First-principles data

rev-vdW-DF2 gives S (C2/c, No. 15) (+0.75% biaxial strain parallel to (100)) a me* of 0.69 m0.

TASK predicts that Na2Pt3O4 (Immm, No. 71) has a me* of 1.74 m0.